Relaxed structures from a DFT study of Cl on C's site next to N on C's site in SiC (P63mc)

They can include metastable forms and reference structures, such as a clean host or a free molecule. Learned potentials proposed many of the starting structures, and made any amorphous part.

A periodic cell (C198ClNSi200), relaxed in HSE06:
400
Lattice="15.3642 0 0 -7.6821 13.3058 0 0 0 20.1129" pbc="T T T"
Si 6.142 0 0.001
Si 9.217 0 0.003
Si 7.681 2.661 0.005
Si 10.752 2.661 -0.001
Si 6.146 5.322 0.002
Si 9.217 5.323 0.001
Si 4.61 7.983 -0.002
Si 7.682 7.983 -0.001
Si -0.002 10.643 -0.001
Si 3.072 10.642 0.001
C 0 -0.001 1.878
C 3.073 0 1.881
C 6.146 0.002 1.886
C 9.22 0.003 1.889
C -1.535 2.662 1.879
C 1.541 2.662 1.878
C 4.614 2.663 1.885
C 7.687 2.663 1.892
C 10.757 2.663 1.885
C -3.074 5.327 1.881
C 0.003 5.327 1.877
C 3.078 5.325 1.881
C 6.15 5.323 1.889
C 9.221 5.324 1.889
C -4.611 7.987 1.882
C -1.536 7.989 1.877
C 1.539 7.987 1.88
C 4.613 7.984 1.885
C 7.684 7.984 1.887
C -6.147 10.646 1.883
C -3.074 10.647 1.882
C 0.001 10.646 1.883
C 3.075 10.644 1.886
C 6.147 10.644 1.884
C 4.61 13.304 1.882
Si 0.005 1.772 2.495
Si 3.081 1.774 2.503
Si 6.152 1.776 2.517
Si 9.224 1.777 2.521
Si 12.29 1.772 2.503
Si -1.535 4.44 2.494
Si 1.542 4.439 2.498
Si 4.614 4.437 2.513
Si 7.686 4.436 2.52
Si 10.756 4.436 2.513
Si -3.073 7.106 2.502
Si 0.002 7.105 2.498
Si 3.076 7.1 2.508
Si 6.149 7.097 2.516
Si 9.22 7.097 2.516
Si -4.61 9.762 2.511
Si -1.537 9.764 2.508
Si 1.537 9.761 2.51
Si 4.611 9.758 2.513
Si 7.684 9.758 2.515
Si -6.145 12.42 2.51
Si -3.072 12.421 2.511
Si 0.001 12.421 2.511
Si 3.073 12.418 2.512
Si 6.146 12.418 2.509
C 0.011 1.775 4.386
C 3.09 1.774 4.394
C 6.16 1.778 4.409
C 9.235 1.78 4.419
C 12.293 1.769 4.394
C -1.532 4.444 4.387
C 1.544 4.441 4.392
C 4.617 4.438 4.405
C 7.69 4.436 4.412
C 10.764 4.436 4.408
C -3.069 7.115 4.389
C 0.003 7.114 4.391
C 3.077 7.102 4.4
C 6.151 7.096 4.408
C 9.224 7.095 4.41
C -4.609 9.766 4.403
C -1.535 9.77 4.398
C 1.538 9.763 4.402
C 4.612 9.758 4.405
C 7.686 9.758 4.407
C -6.144 12.423 4.403
C -3.069 12.424 4.401
C 0.005 12.423 4.399
C 3.074 12.418 4.402
C 6.146 12.418 4.4
Si -0.001 -0.001 5.018
Si 3.078 0.001 5.026
Si 6.153 0.002 5.024
Si 9.221 0 5.027
Si 1.56 2.657 4.984
Si 4.626 2.664 5.029
Si 7.697 2.664 5.043
Si 10.773 2.664 5.043
Si 13.828 2.656 4.969
Si -3.069 5.347 4.997
Si 0.006 5.346 4.977
Si 3.084 5.33 5.018
Si 6.154 5.322 5.034
Si 9.225 5.32 5.035
Si -4.608 7.994 5.022
Si -1.535 8.002 5.013
Si 1.543 7.993 5.019
Si 4.616 7.985 5.027
Si 7.687 7.983 5.031
Si 3.075 10.646 5.025
Si 6.149 10.644 5.026
Si -6.145 10.65 5.03
Si -3.073 10.654 5.025
Si 0.002 10.653 5.022
Si 4.608 13.299 5.021
C 3.075 0.01 6.907
C 6.155 0.001 6.902
C 9.219 -0.001 6.906
C 15.355 0.007 6.903
C -1.526 2.661 6.862
C 1.562 2.663 6.884
C 4.627 2.663 6.912
C 7.713 2.662 6.931
C 3.083 5.331 6.904
C 6.158 5.318 6.919
C 9.234 5.312 6.924
C -3.061 5.371 6.873
C 0.009 5.351 6.883
C -4.606 7.998 6.908
C -1.528 8.008 6.899
C 1.54 7.992 6.908
C 4.616 7.983 6.913
C 7.691 7.979 6.916
C 3.073 10.645 6.911
C 6.148 10.642 6.911
C -6.146 10.655 6.915
C -3.073 10.658 6.909
C 0.002 10.653 6.907
C 4.605 13.3 6.904
C 10.812 2.669 6.953
Si 0.016 3.56 7.255
Si 1.532 0.88 7.537
Si 4.623 0.884 7.543
Si 7.687 0.884 7.55
Si 13.812 0.884 7.529
Si 3.101 3.56 7.54
Si 12.357 3.625 7.492
Si -1.531 6.249 7.518
Si 1.56 6.226 7.528
Si 4.626 6.21 7.546
Si 10.757 6.227 7.528
Si -3.073 8.89 7.538
Si 0.006 8.888 7.538
Si 3.083 8.873 7.54
Si 6.155 8.867 7.544
Si 9.22 8.881 7.543
Si -1.535 11.539 7.544
Si 1.536 11.531 7.546
Si 4.611 11.523 7.542
Si 7.678 11.538 7.544
Si 10.751 0.87 7.552
Si 6.17 3.543 7.565
Si 9.264 3.536 7.58
Si 7.696 6.202 7.551
Si -4.609 11.543 7.556
N 12.653 3.869 9.19
C 10.679 0.743 9.425
C 1.504 0.848 9.4
C 4.641 0.865 9.415
C 7.679 0.872 9.442
C 13.747 0.903 9.409
Cl 0.045 3.557 9.435
C 3.137 3.592 9.405
C 1.566 6.242 9.428
C 4.63 6.207 9.436
C 7.714 6.187 9.44
C 10.779 6.214 9.418
C -1.513 6.312 9.418
C -3.078 8.892 9.429
C 0.01 8.885 9.432
C 3.089 8.867 9.432
C 6.16 8.858 9.435
C 9.218 8.88 9.433
C -4.609 11.543 9.442
C -1.537 11.527 9.436
C 1.518 11.49 9.438
C 4.606 11.489 9.433
C 7.663 11.553 9.433
C 6.191 3.532 9.451
C 9.327 3.5 9.478
Si 15.324 0.038 10.049
Si -3.022 5.39 10.004
Si 3.086 0.044 10.094
Si 4.616 2.62 10.095
Si 7.722 2.643 10.076
Si 3.1 5.322 10.063
Si 6.168 5.303 10.062
Si 9.259 5.293 10.066
Si 0.011 5.629 10.145
Si -4.61 7.996 10.051
Si 1.555 8.023 10.061
Si 4.626 7.977 10.059
Si 7.696 7.97 10.057
Si -1.537 8.061 10.062
Si -0.012 10.641 10.064
Si 3.066 10.631 10.06
Si 6.151 10.632 10.057
Si -6.149 10.667 10.055
Si -3.086 10.662 10.058
Si 1.485 13.245 10.07
Si 4.562 13.246 10.052
Si -1.538 13.299 10.061
Si 10.739 2.417 10.237
Si 13.074 2.472 10.198
Si 2.133 2.33 10.306
C 15.34 0.014 11.932
C 13.75 2.677 11.94
C 3.073 5.321 11.944
C 6.15 5.324 11.947
C 9.217 5.316 11.948
C 12.277 5.298 11.893
C -1.546 7.989 11.944
C 1.535 7.987 11.946
C 4.608 7.981 11.944
C 7.68 7.98 11.942
C 10.747 7.983 11.936
C -3.078 10.637 11.945
C 3.064 10.637 11.946
C 6.138 10.643 11.943
C 9.202 10.645 11.94
C 4.583 13.298 11.948
C 7.675 2.647 11.961
C 1.492 2.685 12
C 4.646 2.677 11.978
C -0.011 5.344 11.951
C -0.012 10.634 11.951
C -4.615 13.258 11.975
C -1.55 13.298 11.953
C 1.509 13.283 11.963
C 10.666 2.62 12.084
Si -0.043 1.794 12.546
Si 3.085 1.759 12.511
Si 9.159 1.742 12.638
Si 6.142 1.772 12.591
Si 12.236 1.758 12.628
Si -1.562 4.432 12.563
Si 1.534 4.438 12.577
Si 4.622 4.43 12.583
Si 7.676 4.423 12.578
Si 10.73 4.416 12.582
Si -3.087 7.09 12.554
Si -0.007 7.126 12.592
Si 3.074 7.095 12.574
Si 6.146 7.093 12.571
Si 9.213 7.092 12.57
Si -4.62 9.764 12.568
Si -1.551 9.759 12.58
Si 1.529 9.76 12.58
Si 4.604 9.755 12.573
Si 7.675 9.755 12.568
Si -6.158 12.418 12.573
Si -3.085 12.404 12.587
Si -0.022 12.404 12.587
Si 3.051 12.408 12.584
Si 6.13 12.419 12.569
C -0.023 1.776 14.449
C -3.081 7.086 14.45
C 3.072 1.767 14.452
C 6.139 1.764 14.482
C 9.186 1.75 14.515
C 12.276 1.758 14.502
C -1.545 4.435 14.454
C 1.53 4.442 14.464
C 4.603 4.436 14.473
C 7.677 4.426 14.472
C 10.751 4.43 14.472
C -0.007 7.098 14.47
C 3.068 7.096 14.464
C 6.142 7.093 14.464
C 9.212 7.091 14.462
C -4.618 9.756 14.461
C -1.547 9.752 14.47
C 1.528 9.754 14.469
C 4.602 9.754 14.465
C 7.675 9.754 14.462
C -6.162 12.419 14.465
C -3.078 12.412 14.477
C -0.014 12.406 14.478
C 3.059 12.412 14.476
C 6.133 12.415 14.463
Si 3.064 0.005 15.077
Si 15.351 0.003 15.078
Si 10.735 2.649 15.098
Si 1.534 2.652 15.061
Si 4.595 2.652 15.082
Si 7.663 2.653 15.109
Si 13.818 2.657 15.087
Si -0.006 5.318 15.083
Si 3.069 5.321 15.087
Si 6.141 5.318 15.088
Si 9.212 5.318 15.088
Si 12.284 5.317 15.086
Si -1.549 7.98 15.084
Si 1.534 7.982 15.089
Si 4.606 7.98 15.084
Si 7.677 7.981 15.083
Si 10.747 7.981 15.078
Si -3.083 10.643 15.089
Si -0.011 10.637 15.093
Si 3.066 10.639 15.09
Si 6.14 10.641 15.083
Si 9.209 10.646 15.081
Si -1.546 13.299 15.098
Si 1.519 13.289 15.11
Si 4.598 13.293 15.1
C 15.356 0.001 16.968
C 1.53 2.66 16.959
C 4.604 2.66 16.974
C 7.672 2.661 16.99
C 10.745 2.659 16.983
C 13.821 2.662 16.973
C -0.006 5.321 16.969
C 3.068 5.322 16.973
C 6.142 5.321 16.975
C 9.214 5.32 16.974
C 12.287 5.32 16.971
C -1.544 7.979 16.97
C 1.532 7.981 16.973
C 4.606 7.981 16.971
C 7.679 7.981 16.97
C 10.751 7.981 16.966
C -3.079 10.641 16.974
C -0.006 10.639 16.977
C 3.068 10.64 16.976
C 6.141 10.642 16.97
C 9.213 10.643 16.968
C -4.616 13.303 16.97
C -1.542 13.302 16.983
C 1.529 13.296 16.99
C 4.602 13.298 16.982
Si 1.531 0.887 17.591
Si 4.602 0.886 17.599
Si 7.675 0.884 17.61
Si 10.748 0.882 17.607
Si 13.822 0.885 17.598
Si -0.003 3.545 17.593
Si 3.067 3.544 17.593
Si 6.137 3.547 17.607
Si 9.211 3.547 17.607
Si 12.285 3.546 17.6
Si -1.542 6.207 17.597
Si 1.533 6.206 17.597
Si 4.607 6.207 17.6
Si 7.678 6.208 17.601
Si 10.75 6.208 17.597
Si -3.079 8.869 17.598
Si -0.006 8.867 17.598
Si 3.071 8.867 17.6
Si 6.143 8.868 17.598
Si 9.214 8.87 17.595
Si -4.615 11.532 17.597
Si -1.543 11.529 17.603
Si 1.531 11.524 17.609
Si 4.605 11.526 17.604
Si 7.677 11.532 17.595
C 1.533 0.887 19.486
C 4.606 0.887 19.492
C 7.68 0.887 19.5
C 10.753 0.886 19.497
C 13.825 0.887 19.49
C -0.001 3.548 19.487
C 3.071 3.548 19.488
C 6.144 3.549 19.498
C 9.216 3.549 19.498
C 12.289 3.549 19.491
C -1.539 6.209 19.489
C 1.535 6.209 19.488
C 4.61 6.209 19.492
C 7.681 6.209 19.494
C 10.752 6.21 19.49
C -3.076 8.87 19.489
C -0.002 8.869 19.489
C 3.073 8.869 19.491
C 6.145 8.869 19.491
C 9.216 8.871 19.488
C -4.613 11.531 19.489
C -1.539 11.531 19.495
C 1.535 11.529 19.499
C 4.608 11.528 19.494
C 7.679 11.531 19.488
Si 3.07 0 20.107
Si 15.363 -0.001 20.105
Si 1.537 2.661 20.103
Si 4.608 2.661 20.111
Si 13.826 2.661 20.104
Si -0.001 5.323 20.103
Si 3.074 5.322 20.106
Si 12.288 5.324 20.107
Si -1.539 7.985 20.105
Si 1.536 7.983 20.107
Si 10.751 7.985 20.109
Si -3.076 10.645 20.11
Si 6.145 10.643 20.111
Si 9.216 10.645 20.109
Si 4.608 13.304 20.11

A periodic cell (C198ClNSi200, charge +2), relaxed in DD-r2SCAN (15.1% exact exchange):
400
Lattice="15.3472 0 0 -7.6736 13.2911 0 0 0 20.0951" pbc="T T T"
Si 6.139 0.001 0.001
Si 9.208 0 0.003
Si 7.675 2.659 0.004
Si 6.141 5.318 0.001
Si 9.209 5.318 0
Si 0 10.633 -0.001
Si 3.071 10.632 0
C 0.003 -0.001 1.876
C 3.072 0 1.879
C 6.142 0.003 1.885
C 9.212 0.004 1.888
C -1.531 2.659 1.876
C 1.543 2.66 1.876
C 4.613 2.661 1.883
C 7.681 2.66 1.89
C 10.747 2.661 1.882
C -3.068 5.322 1.877
C 0.006 5.322 1.874
C 3.077 5.32 1.879
C 6.146 5.318 1.886
C 9.214 5.318 1.886
C -4.603 7.979 1.879
C -1.532 7.981 1.874
C 1.541 7.978 1.878
C 4.61 7.976 1.883
C 7.678 7.976 1.884
C -6.137 10.635 1.88
C -3.068 10.636 1.88
C 0.003 10.636 1.882
C 3.074 10.633 1.884
C 6.143 10.633 1.883
C 4.608 13.29 1.88
Si 0.007 1.77 2.487
Si 3.082 1.771 2.494
Si 6.149 1.775 2.512
Si 9.217 1.776 2.516
Si 12.278 1.77 2.495
Si -1.531 4.436 2.486
Si 1.544 4.435 2.489
Si 4.612 4.433 2.507
Si 7.681 4.432 2.514
Si 10.747 4.431 2.507
Si -3.067 7.098 2.496
Si 0.004 7.099 2.491
Si 3.076 7.092 2.504
Si 6.145 7.09 2.51
Si 9.213 7.09 2.51
Si 4.609 9.748 2.509
Si 7.678 9.747 2.509
Si -4.602 9.751 2.505
Si -1.532 9.754 2.502
Si 1.539 9.751 2.506
Si -6.136 12.406 2.504
Si -3.065 12.408 2.506
Si 0.004 12.408 2.508
Si 3.072 12.405 2.508
Si 6.142 12.404 2.505
C 0.015 1.772 4.38
C 3.093 1.77 4.389
C 6.157 1.777 4.407
C 9.229 1.778 4.415
C 12.281 1.766 4.388
C -1.527 4.439 4.379
C 1.546 4.436 4.387
C 4.615 4.433 4.403
C 7.686 4.431 4.407
C 10.757 4.432 4.404
C -3.062 7.106 4.384
C 0.006 7.107 4.385
C 3.076 7.092 4.4
C 6.147 7.09 4.403
C 9.217 7.088 4.404
C 4.61 9.748 4.401
C 7.68 9.747 4.401
C -4.601 9.755 4.398
C -1.53 9.759 4.393
C 1.539 9.752 4.398
C -6.134 12.41 4.4
C -3.063 12.411 4.399
C 0.006 12.411 4.398
C 3.073 12.404 4.398
C 6.145 12.406 4.4
Si 13.812 2.651 4.949
Si 0.004 -0.001 5.011
Si 6.148 0.003 5.019
Si 9.214 0.001 5.019
Si 1.565 2.652 4.958
Si 4.626 2.662 5.015
Si 7.695 2.662 5.032
Si 10.765 2.663 5.034
Si -3.063 5.341 4.988
Si 0.009 5.343 4.957
Si 3.085 5.323 5.01
Si 6.153 5.319 5.021
Si 9.219 5.315 5.025
Si -4.6 7.984 5.012
Si -1.531 7.994 5.003
Si 1.545 7.986 5.01
Si 4.615 7.977 5.018
Si 7.682 7.974 5.02
Si -6.136 10.636 5.017
Si -3.065 10.64 5.013
Si 0.005 10.641 5.014
Si 3.075 10.635 5.017
Si 6.145 10.631 5.018
Si -4.595 13.29 5.012
Si 4.605 13.284 5.013
C -1.521 2.655 6.848
C -0.001 0.01 6.908
C 3.076 0.007 6.902
C 6.146 0.004 6.906
C 9.211 0 6.9
C 1.569 2.657 6.874
C 4.628 2.66 6.906
C 7.71 2.66 6.923
C 10.808 2.667 6.949
C 0.014 5.342 6.875
C 3.084 5.32 6.91
C 6.157 5.315 6.91
C 9.229 5.307 6.917
C -3.05 5.364 6.867
C -4.596 7.988 6.9
C -1.522 7.998 6.892
C 1.542 7.982 6.902
C 4.615 7.974 6.906
C 7.686 7.971 6.907
C -6.138 10.641 6.905
C -3.065 10.643 6.901
C 0.004 10.642 6.9
C 3.072 10.633 6.904
C 6.145 10.631 6.905
C 4.603 13.286 6.898
Si 0.019 3.551 7.172
Si 1.542 0.878 7.514
Si 4.617 0.886 7.531
Si 7.683 0.884 7.539
Si 10.741 0.87 7.543
Si 13.797 0.881 7.519
Si 6.174 3.545 7.537
Si 3.107 3.551 7.516
Si 12.35 3.622 7.482
Si -1.524 6.243 7.504
Si 1.561 6.221 7.515
Si 4.629 6.207 7.534
Si 7.695 6.198 7.538
Si 10.75 6.219 7.518
Si -3.066 8.876 7.524
Si 0.01 8.879 7.526
Si 3.083 8.865 7.529
Si 6.153 8.858 7.533
Si 9.213 8.867 7.53
Si -4.602 11.521 7.527
Si -1.53 11.525 7.533
Si 1.537 11.519 7.535
Si 4.608 11.509 7.531
Si 7.673 11.521 7.533
Si 9.261 3.534 7.568
N 12.672 3.863 9.181
C 10.667 0.743 9.417
C 1.536 0.881 9.417
C 4.604 0.885 9.426
C 7.665 0.873 9.432
C 13.738 0.903 9.401
Cl 0.026 3.539 9.422
C 3.126 3.549 9.42
C 6.193 3.541 9.43
C 1.571 6.23 9.419
C 4.628 6.198 9.426
C 7.712 6.182 9.429
C 10.776 6.203 9.408
C -1.499 6.3 9.41
C 6.158 8.849 9.424
C -3.073 8.88 9.418
C 0.013 8.876 9.422
C 3.09 8.858 9.421
C 9.212 8.866 9.421
C -4.609 11.517 9.419
C -1.539 11.519 9.426
C 1.518 11.479 9.428
C 4.603 11.477 9.422
C 7.662 11.543 9.423
C 9.32 3.496 9.468
Si 15.3 0.029 10.047
Si -3.012 5.381 9.996
Si -4.601 7.983 10.043
Si 4.624 7.974 10.05
Si 7.691 7.962 10.048
Si -3.074 10.643 10.048
Si 6.142 10.62 10.048
Si 9.198 10.641 10.046
Si 4.555 13.227 10.043
Si 7.723 2.638 10.067
Si 4.677 2.65 10.054
Si 3.107 5.329 10.062
Si 6.172 5.313 10.054
Si 9.255 5.288 10.058
Si 1.561 8.026 10.052
Si -1.533 8.056 10.053
Si -0.008 10.632 10.054
Si 3.065 10.621 10.051
Si 1.483 13.227 10.06
Si -4.585 13.262 10.05
Si -1.537 13.285 10.055
Si 10.725 2.408 10.231
Si 1.829 2.512 10.154
Si 13.046 2.463 10.192
Si 0.019 5.665 10.158
C 3.06 0 11.931
C 15.323 0.011 11.919
C 7.657 2.648 11.948
C 1.534 2.661 11.942
C 4.601 2.656 11.934
C 13.746 2.675 11.926
C -0.004 5.332 11.944
C 3.075 5.32 11.931
C 6.144 5.314 11.934
C 9.21 5.312 11.936
C 12.267 5.292 11.88
C -1.542 7.981 11.932
C 1.534 7.979 11.933
C 4.607 7.973 11.931
C 7.675 7.972 11.93
C 10.738 7.974 11.923
C -3.08 10.634 11.93
C -0.014 10.625 11.937
C 3.062 10.627 11.933
C 6.134 10.631 11.929
C 9.199 10.638 11.927
C -1.548 13.286 11.939
C 1.506 13.272 11.949
C 4.58 13.285 11.935
C 10.653 2.618 12.071
Si -0.046 1.775 12.536
Si -3.083 7.083 12.547
Si 9.146 1.741 12.632
Si 3.087 1.757 12.594
Si 6.131 1.764 12.575
Si 12.222 1.755 12.623
Si -1.567 4.43 12.558
Si 1.55 4.446 12.569
Si 4.614 4.431 12.569
Si 7.674 4.423 12.571
Si 10.718 4.412 12.574
Si -0.005 7.127 12.594
Si 3.075 7.098 12.568
Si 6.142 7.087 12.565
Si 9.205 7.085 12.562
Si -4.614 9.748 12.56
Si 4.6 9.746 12.564
Si 7.668 9.745 12.561
Si -1.549 9.753 12.573
Si 1.528 9.754 12.571
Si -6.156 12.407 12.558
Si -3.077 12.4 12.57
Si -0.019 12.391 12.578
Si 3.047 12.395 12.575
Si 6.118 12.401 12.563
C -0.016 1.779 14.428
C -1.543 4.431 14.441
C 1.529 4.432 14.443
C -3.076 7.079 14.436
C 9.204 7.085 14.449
C -4.612 9.745 14.446
C 7.668 9.745 14.448
C -6.15 12.408 14.444
C 6.128 12.403 14.449
C 3.062 1.772 14.461
C 6.127 1.768 14.46
C 9.176 1.75 14.501
C 12.264 1.758 14.488
C 4.601 4.429 14.452
C 7.671 4.423 14.457
C 10.741 4.426 14.458
C -0.005 7.092 14.46
C 3.066 7.089 14.45
C 6.136 7.086 14.451
C -1.545 9.744 14.455
C 1.527 9.745 14.455
C 4.598 9.745 14.451
C -3.081 12.403 14.454
C -0.016 12.396 14.463
C 3.056 12.4 14.462
Si 15.335 0.002 15.065
Si 10.723 2.649 15.09
Si 1.521 2.658 15.069
Si 4.601 2.659 15.083
Si 7.657 2.654 15.097
Si 13.8 2.657 15.077
Si -0.008 5.316 15.074
Si 3.069 5.318 15.075
Si 6.139 5.316 15.077
Si 9.204 5.314 15.078
Si 12.269 5.314 15.076
Si -1.548 7.974 15.075
Si 1.535 7.978 15.081
Si 4.604 7.974 15.075
Si 7.671 7.973 15.073
Si 10.736 7.972 15.068
Si -3.08 10.631 15.077
Si -0.01 10.628 15.082
Si 3.064 10.629 15.08
Si 6.134 10.63 15.073
Si 9.2 10.632 15.07
Si -4.614 13.285 15.078
Si -1.545 13.287 15.083
Si 1.518 13.276 15.099
Si 4.593 13.279 15.09
C 15.342 0.003 16.948
C 1.528 2.659 16.948
C 3.064 0 16.956
C 6.133 -0.001 16.962
C 4.6 2.659 16.96
C 7.664 2.658 16.972
C 10.735 2.656 16.967
C 13.809 2.659 16.955
C -0.003 5.316 16.951
C 3.067 5.316 16.953
C 6.136 5.315 16.958
C 9.205 5.315 16.958
C 12.275 5.315 16.955
C -1.54 7.973 16.954
C 1.533 7.974 16.957
C 4.602 7.973 16.955
C 7.672 7.973 16.954
C 10.741 7.973 16.95
C -3.074 10.632 16.956
C -0.005 10.629 16.961
C 3.066 10.629 16.96
C 6.135 10.632 16.954
C 9.205 10.634 16.951
C 1.528 13.282 16.974
C 4.599 13.285 16.966
Si 1.529 0.886 17.58
Si 4.6 0.885 17.587
Si 7.668 0.884 17.595
Si 10.737 0.882 17.593
Si 13.807 0.885 17.583
Si -0.004 3.544 17.582
Si 3.065 3.544 17.582
Si 6.134 3.546 17.594
Si 9.202 3.544 17.593
Si 12.272 3.543 17.585
Si -1.539 6.202 17.582
Si 1.533 6.202 17.582
Si 4.604 6.203 17.584
Si 7.672 6.203 17.586
Si 10.739 6.203 17.583
Si -3.075 8.861 17.583
Si -0.004 8.859 17.585
Si 3.069 8.859 17.587
Si 6.138 8.86 17.584
Si 9.206 8.861 17.58
Si -4.609 11.518 17.584
Si -1.539 11.517 17.588
Si 1.531 11.513 17.594
Si 4.601 11.514 17.589
Si 7.67 11.519 17.579
C 1.534 0.887 19.468
C 4.603 0.887 19.475
C 7.673 0.887 19.481
C 10.743 0.886 19.479
C 13.812 0.886 19.471
C 0.001 3.545 19.47
C 3.07 3.545 19.47
C 6.139 3.546 19.48
C 9.207 3.546 19.479
C 12.277 3.545 19.473
C -1.534 6.204 19.47
C 1.537 6.203 19.47
C 4.606 6.203 19.473
C 7.675 6.203 19.475
C 10.742 6.204 19.472
C -3.071 8.862 19.471
C 0.001 8.861 19.472
C 3.072 8.86 19.474
C 6.14 8.861 19.473
C 9.208 8.862 19.47
C -4.605 11.52 19.471
C -1.535 11.52 19.476
C 1.535 11.517 19.481
C 4.605 11.516 19.476
C 7.673 11.52 19.469
Si 0 -0.001 20.086
Si 3.069 0 20.089
Si -1.535 2.658 20.085
Si 1.537 2.659 20.085
Si 4.606 2.659 20.093
Si 10.742 2.659 20.093
Si -3.071 5.319 20.087
Si 0.002 5.319 20.084
Si 3.073 5.318 20.088
Si -4.605 7.977 20.089
Si -1.535 7.977 20.086
Si 1.537 7.976 20.089
Si 4.607 7.975 20.093
Si 7.675 7.975 20.093
Si -6.14 10.634 20.09
Si -3.07 10.634 20.091
Si 6.14 10.632 20.092
Si 4.604 13.289 20.091
